{"formula": "one Ru atom coadsorbed with 0.25 monolayer of O on Cu(111)", "xc": "RPBE", "remark": "the same calculation in r2SCAN+rVV10 missed its lab check on metal adatoms; the adatom is metastable, as it's lower once it enters or rearranges the surface; the added element's arrangement is assumed", "E_ads (vs. isolated atom, negative = bound) [eV]": -3.459}
{"formula": "wurtzite gallium(III) nitride", "sg": "P63mc, hexagonal", "case": "sodium replacing gallium, charge +1, spin 3/2, about C3v symmetry, nucleus: N with 3 Ga at 1.94 to 1.96 Å and 1 Na at 2.23 Å, with the most spin, mean of 3 alike", "xc": "DFT-HSE06", "p-projected spin magnetization within the atom's PAW sphere [electrons]": 0.495}
{"formula": "hydroxylated m-ZrO2(-111) surface (4.5 bridging OH/nm²)", "case": "reaction O-H* + Hf(MeCp)2Me(OMe) → O-Hf(MeCp)2Me* + MeOH (Hf(MeCp)2Me(OMe) = methoxo(methyl)bis(methylcyclopentadienyl)hafnium), surface cell area 1.33 nm², p = 10 Pa", "xc": "transition-state theory on optB88-vdW//r2SCAN+rVV10", "remark": "r2SCAN+rVV10 missed its lab check on sticking probabilities; a lower path may exist; includes a rearrangement of the surface", "log10 of the site-normalized net reaction rate in s⁻¹ at 150 °C, with competing channels neglected": 4.1, "log10 of the site-normalized net reaction rate in s⁻¹ at 250 °C, with competing channels neglected": 4.0, "log10 of the site-normalized net reaction rate in s⁻¹ at 350 °C, with competing channels neglected": 3.6, "log10 of the site-normalized net reaction rate in s⁻¹ at 450 °C, with competing channels neglected": 2.7}
{"formula": "β-Si3N4(0001) bearing 6.0 NH2 groups and 6.0 NH groups per nm²", "case": "reaction N-BCl2* + N2H4 → N-BCl(NHNH2)* + HCl (co-reactant's ligand exchange; following N-H* + BCl3 → N-BCl2* + HCl; the grafted B is bonded to one NH of the surface), 1.50 nm² surface cell", "xc": "transition-state theory on ωB97M-V//r2SCAN+rVV10", "remark": "r2SCAN+rVV10 missed its lab check on barriers; the products lie above the transition state", "lg(r/s⁻¹) per free surface site, gas → TS, 1 Torr, 200 °C": 5.0, "lg(r/s⁻¹) per free surface site, gas → TS, 1 Torr, 300 °C": 4.2, "lg(r/s⁻¹) per free surface site, gas → TS, 1 Torr, 400 °C": 3.6, "log10 k (s⁻¹) for barrier crossing from the adsorbed state, 100 °C": 5.1, "log10 k (s⁻¹) for barrier crossing from the adsorbed state, 200 °C": 6.8, "log10 k (s⁻¹) for barrier crossing from the adsorbed state, 300 °C": 7.9}